| Crystal | System | Functional | Remark | Result |
|---|---|---|---|---|
| splitting of chemisorbed CH3CH into adsorbed CH2CH and a hydrogen adatom on Si-terminated MoSi2(112) with the tetragonal structure | - | rev-vdW-DF2 | not checked against measurements | ΔrE for separately adsorbed species 0.07 eV |
| the reaction N2H4* + Cl* → NH2NH* + HCl* on Ru(0001) | - | rev-vdW-DF2 | not checked against measurements | ΔrE for separately adsorbed species 1.27 eV |
| elementary step MoO2Br2* + * → MoO2Br* + Br* on Mo(321) | - | rev-vdW-DF2 | this method puts whole depositions too far uphill | ΔrE for separately adsorbed species -0.60 eV |
| scission of surface-bound CCHCH2CCCHCHC into surface-bound CHCHCCCH2CHC and a carbon adatom on Ir(111) | - | RPBE//rev-vdW-DF2 | not checked against measurements | ΔrE for separately adsorbed species 0.49 eV |
| non-crystalline SiO2 with 4.1 surface OH groups per square nanometer | reaction O-[C4H12NSi]* + HfCp(OMe)3 → O-Hf(C5H5)(OMe)2* + [C4H12NSi]OMe (HfCp(OMe)3 = (cyclopentadienyl)trimethoxohafnium) at a full inhibitor layer of bis(dimethylamino)dimethylsilane (bound by SiMe2(NMe2)2 + H* → SiC4H12N* + C2H7N; 2.1 per nm²), simulation cell cross-section 1.45 nm² | HSE06-D3(BJ)//r2SCAN+rVV10 | not checked against measurements; one patch of a glass that a learned potential made; the slab has a lower form | ΔE, separated reactants → adsorbed products 0.16 eV |
| a-Si3N4 with 4.3 NH2/nm² and 4.3 NH/nm² | reaction N-H* + AlMe3 → N-AlMe2* + CH4 (AlMe3 = trimethylaluminium), simulation cell cross-section 1.16 nm² | ωB97M-V//r2SCAN+rVV10 | not checked against measurements; its edge-sharing tetrahedra may be unusually reactive; one patch of a glass that a learned potential made; the slab has a lower form | ΔE, separated reactants → adsorbed products -1.68 eV; reaction energy from the separated reactants to the separated products -1.47 eV; net reaction energy with reactants and products at infinite separation and the surface annealed -2.29 eV; reaction energy for desorption of the gaseous product 0.20 eV |
| bare TiN(100) | reaction HfCl3* → HfCl2* + Cl* (further dissociation; following HfCl4 → HfCl3* + Cl*; the grafted Hf is bonded to one N of the surface), 1.16 nm² cell | r2SCAN+rVV10 | not checked against measurements; its electronic state is in doubt | ΔE_rxn 0.89 eV; ΔE to the best-site product found 0.72 eV |
| reaction Ti(Cp)* → Ti(cyclo[CCHCHCHCH])* + H* on Si-terminated C54-TiSi2(111) | - | optB88-vdW//rev-vdW-DF2 | this method puts whole depositions too far uphill | ΔrE for separately adsorbed species 0.61 eV |
| bare Cu(111) | reaction MoCl5 → MoCl4* + Cl* at a full inhibitor layer of butanethiol (bound by BuSH → C4H9S* + ½ H2; 6.1 per nm²), less one molecule per cell,, 1.48 nm² cell | r2SCAN+rVV10 | not checked against measurements; includes a rearrangement of the surface; the inhibitors move aside, over an unknown barrier | ΔE, separated reactants → adsorbed products -2.09 eV |
| Rh(111) with 1.0 Cl per nm² on its terrace | etch step *RhCl2 + *Cl → RhCl3(g) (the Rh is an adatom, and takes Cl from the terrace), 0.99 nm² cell | RPBE//r2SCAN+rVV10 | not checked against measurements; its electronic state is in doubt; r2SCAN+rVV10's magnetism here may be an artefact; the open-shell product is less sure | reaction energy to the separated products 3.31 eV; desorption energy of the gaseous reaction product 2.95 eV; energy to desorb the gaseous product from its lowest-energy adsorbed form found 3.02 eV |
| the reaction cyclo[CH(SiI3)CHCHCHCH]* → cyclo[CH(SiI2)CHCHCHCH]* + I* on Ni-terminated δ-Ni2Si(100) (axes b < a < c) | - | RPBE//rev-vdW-DF2 | not checked against measurements | ΔrE for separately adsorbed species -2.12 eV |
| surface step TiBr4* + AlH2* → AlH2Br* + TiBr3* on the aluminum-terminated (110) face of Al3Ti | - | rev-vdW-DF2 | this method puts whole depositions too far uphill; the program warned about an electronic state | ΔrE for separately adsorbed species -0.06 eV |
| 2×1-reconstructed Ge(001), otherwise H-terminated | reaction Br* + H* → HBr(g) (recombinative desorption) at neighbouring atoms of two dimers in one row (Ge-Br and Ge-H), periodic surface cell, 2.56 nm² | HSE06-D3(BJ)//r2SCAN+rVV10 | not checked against measurements | reaction energy to the separated products 2.58 eV |